Q: What does harmonic transition-state theory on rev-vdW-DF2 give for the reaction MoCp2Cl2* + B* → MoCp2Cl* + BCl* on Mo(110) (remark: this method missed its lab check on barriers; the barrier may be far too high, as the path may not begin at the reactant's lowest pose)?
A: The log10 of the forward rate coefficient in s⁻¹ per surface site at 200 °C, for unit coverages of the reactants is -4.2, the log10 of the forward rate coefficient in s⁻¹ per surface site at 300 °C, for unit coverages of the reactants is -1.2, the log10 of the forward rate coefficient in s⁻¹ per surface site at 400 °C, for unit coverages of the reactants is 1.0 and the log10 of the reverse rate constant in s⁻¹ at 300 °C, per site at unit coverages is -24.3.

Q: What does harmonic transition-state theory on r²SCAN+rVV10//rev-vdW-DF2 give for CHC* → C2* + H* on Ru(0001) precovered with 5.9 N/nm² (slab cell with a surface area of 1.02 nm²) (remark: the same calculation in rev-vdW-DF2 missed its lab check on clean surfaces' barriers; the layer rearranges into a higher form than its reference, and a lower one may exist)?
A: The log10(k1/s⁻¹), forward step, T = 200 °C is -4.4, the log10(k1/s⁻¹), forward step, T = 300 °C is -1.2, the log10(k1/s⁻¹), forward step, T = 400 °C is 1.0 and the log10 of the reverse rate constant in s⁻¹ at 300 °C, per site at unit coverages is 3.6.

Task: estimate the harmonic transition-state theory on optB88-vdW//rev-vdW-DF2 result for the Cl-transfer step from adsorbed BH2Cl to the Rh(211) surface, BH2Cl* → BH2* + Cl* (remark: the same calculation in rev-vdW-DF2 missed its lab check on barriers).
Answer: log10(k1/s⁻¹), forward step, T = 200 °C 10.6, log10(k1/s⁻¹), forward step, T = 300 °C 11.0, log10(k1/s⁻¹), forward step, T = 400 °C 11.3, log10 of the reverse rate constant in s⁻¹ at 300 °C, per site at unit coverages 4.0 and base-10 logarithm of the reactive sticking coefficient at 300 °C 0.0